| Crystal | Space group | Case | Method | Result |
|---|---|---|---|---|
| GeSiSn | No. 156 | -1% (0001) biaxial strain | GFN1-xTB (tight binding) | lowest optical phonon frequency at Γ (imaginary shown as negative) 29.54 cm^-1 |
| Au3SF2 | Immm | +2.4% uniaxial strain along [100], other dimensions held | r2SCAN+D3(BJ) | avg. NN distance rNN 2.273 Å; shortest center-to-vertex distance in the S coordination polyhedron 2.348 Å; d_max from S to its first coordination shell 2.461 Å |